DFT results

| Compound | Space group | Functional | Result |
|---|---|---|---|
| Ag<sub>3</sub>Hg<sub>2</sub>In<sub>3</sub>Se<sub>8</sub> | P-4, No. 81 | r²SCAN | density ρ 6.210 g/cc; mean nearest-neighbour (NN) spacing 2.626 Å; a-axis length 6.156 Å; c-axis length 12.00 Å; mean bond length at the Se site for 4-fold coordination 2.644 Å |
| Pd2AuCu4 | Cmcm | r²SCAN | density ρ 11.80 g/cc; mean nearest-neighbour (NN) spacing 2.526 Å; a-axis length 4.004 Å; unit-cell parameter b 23.24 Å; c-axis length 4.018 Å; mean bond length at the Au site for 13-fold coordination 2.810 Å |
| Sr<sub>3</sub>CaRh<sub>2</sub>Ag<sub>2</sub>N<sub>2</sub> | Fmmm, No. 69 | r²SCAN | density ρ 5.825 g/cc; mean nearest-neighbour (NN) spacing 2.472 Å; a-axis length 7.590 Å; unit-cell parameter b 10.53 Å; c-axis length 10.74 Å; mean bond length at the Ca site for 2-fold coordination 2.566 Å |
| Nb<sub>3</sub>Cu<sub>2</sub>Al<sub>4</sub> | C2/m, No. 12 | r²SCAN | density ρ 6.182 g/cc; mean nearest-neighbour (NN) spacing 2.523 Å; a-axis length 9.418 Å; unit-cell parameter b 4.228 Å; c-axis length 7.914 Å; conventional unit cell angle β 118.9 deg |
| Ta<sub>4</sub>NbSe<sub>4</sub> | I4/m, No. 87 | r²SCAN | density ρ 11.25 g/cc; mean nearest-neighbour (NN) spacing 2.641 Å; a-axis length 9.902 Å; c-axis length 3.410 Å; mean bond length at the Nb site for 7-fold coordination 2.879 Å; mean bond length at the Ta site for 7-fold coordination 2.722 Å |
| Co-Ag-Ir-Al compound Co6AgIrAl8 | Pm-3m | PBEsol | density ρ 7.415 g/cc; mean nearest-neighbour (NN) spacing 2.496 Å; a-axis length 5.796 Å; mean bond length at the Ag site for 8-fold coordination 2.537 Å; mean bond length at the Ir site for 8-fold coordination 2.483 Å |
| CrFe<sub>4</sub>Al<sub>6</sub> | Immm, No. 71 | PBEsol | density ρ 5.128 g/cc; mean nearest-neighbour (NN) spacing 2.453 Å; a-axis length 4.012 Å; unit-cell parameter b 5.852 Å; c-axis length 12.06 Å; mean bond length at the Fe site for 8-fold coordination 2.480 Å |
| TiV3N | P4/mmm | PBEsol | density ρ 5.805 g/cc; mean nearest-neighbour (NN) spacing 2.114 Å; mean bond length at the Ti site for 2-fold coordination 2.068 Å; mean bond length at the V site for 2-fold coordination 2.193 Å |
| Ti<sub>8</sub>V<sub>4</sub>PdAu<sub>3</sub> | Cm, No. 8 | r²SCAN | density ρ 8.608 g/cc; mean nearest-neighbour (NN) spacing 2.551 Å; a-axis length 9.947 Å; unit-cell parameter b 9.998 Å; c-axis length 7.030 Å; conventional unit cell angle β 134.9 deg |
| Al2InGa5As7Sb | Pm | r²SCAN | density ρ 4.981 g/cc; mean nearest-neighbour (NN) spacing 2.480 Å; a-axis length 7.083 Å; unit-cell parameter b 4.088 Å; c-axis length 13.61 Å; conventional unit cell angle β 100.2 deg |
| NbNi<sub>4</sub>Ag | F-43m, No. 216 | PBEsol | density ρ 9.844 g/cc; mean nearest-neighbour (NN) spacing 2.485 Å; a-axis length 6.649 Å; mean bond length at the Ni site for 6-fold coordination 2.351 Å |
| TiCo<sub>7</sub>Ni | Imm2, No. 44 | PBEsol | density ρ 8.921 g/cc; mean nearest-neighbour (NN) spacing 2.405 Å; a-axis length 3.491 Å; unit-cell parameter b 7.440 Å; c-axis length 7.441 Å; mean bond length at the Ni site for 12-fold coordination 2.462 Å |
| Ba3Au3In6Si2Ge | Fmm2 | r²SCAN | density ρ 7.910 g/cc; mean nearest-neighbour (NN) spacing 2.828 Å; a-axis length 6.622 Å; unit-cell parameter b 19.86 Å; c-axis length 11.62 Å; mean nearest-neighbour (NN) separation for germanium 2.569 Å |
| Ca<sub>4</sub>Cd<sub>3</sub>CuO<sub>8</sub> | I4/mmm, No. 139 | r²SCAN | density ρ 5.212 g/cc; mean nearest-neighbour (NN) spacing 2.170 Å; a-axis length 8.352 Å; c-axis length 6.295 Å; mean bond length at the Cu site for 4-fold coordination 1.954 Å; mean bond length at the Cd site for 4-fold coordination 2.133 Å |
| SrTeSe | Cc, No. 9 | r²SCAN | density ρ 4.889 g/cc; mean nearest-neighbour (NN) spacing 2.851 Å; mean nearest-neighbour (NN) separation for selenium 2.639 Å; mean nearest-neighbour (NN) separation for tellurium 2.639 Å |
| Cr4CoIr3C2 | Cm | PBEsol | density ρ 13.31 g/cc; mean nearest-neighbour (NN) spacing 2.180 Å; a-axis length 17.32 Å; unit-cell parameter b 2.699 Å; c-axis length 4.652 Å; conventional unit cell angle β 95.15 deg |
| LaYPo<sub>2</sub> | P4/mmm, No. 123 | r²SCAN | density ρ 7.792 g/cc; mean nearest-neighbour (NN) spacing 3.252 Å; mean bond length at the La site for 6-fold coordination 3.252 Å; mean bond length at the Y site for 6-fold coordination 3.252 Å |
| FePt<sub>3</sub>Au<sub>2</sub> | C2/m, No. 12 | r²SCAN | density ρ 18.33 g/cc; mean nearest-neighbour (NN) spacing 2.724 Å; a-axis length 12.06 Å; unit-cell parameter b 2.817 Å; c-axis length 5.680 Å; conventional unit cell angle β 103.6 deg |
| Li<sub>2</sub>Cd<sub>2</sub>In<sub>2</sub>Te<sub>5</sub>Se | P1, No. 1 | HSE06 | density ρ 5.029 g/cc; mean nearest-neighbour (NN) spacing 2.688 Å; a-axis length 7.804 Å; unit-cell parameter b 7.808 Å; c-axis length 7.846 Å; mean bond length at the Se site for 4-fold coordination 2.561 Å |
| Rb<sub>2</sub>Tl<sub>4</sub>TaNbSe<sub>8</sub> | P-42m, No. 111 | r²SCAN | density ρ 5.953 g/cc; mean nearest-neighbour (NN) spacing 2.743 Å; a-axis length 7.945 Å; c-axis length 8.369 Å; mean bond length at the Nb site for 4-fold coordination 2.410 Å; mean bond length at the Ta site for 4-fold coordination 2.405 Å |
| ZrTi3Co2Ni2Ge4 | Pm | r²SCAN | density ρ 7.462 g/cc; mean nearest-neighbour (NN) spacing 2.450 Å; a-axis length 6.322 Å; unit-cell parameter b 3.771 Å; c-axis length 7.100 Å; conventional unit cell angle β 90.31 deg |
| Ta3TeS | Cmcm | r2SCAN+D3(BJ) | density ρ 11.27 g/cc; mean nearest-neighbour (NN) spacing 2.621 Å; a-axis length 4.739 Å; unit-cell parameter b 18.35 Å; c-axis length 4.761 Å; mean bond length at the Te site for 5-fold coordination 2.948 Å |
| Mn3ReAl2 | Amm2 | r²SCAN | density ρ 9.255 g/cc; mean nearest-neighbour (NN) spacing 2.447 Å; a-axis length 4.007 Å; unit-cell parameter b 4.007 Å; c-axis length 9.051 Å; mean bond length at the Mn site for 8-fold coordination 2.481 Å |
| Ba4Cd2As3P | Cm | HSE06 | density ρ 5.305 g/cc; mean nearest-neighbour (NN) spacing 2.961 Å; a-axis length 15.14 Å; unit-cell parameter b 6.681 Å; c-axis length 7.199 Å; conventional unit cell angle β 117.7 deg |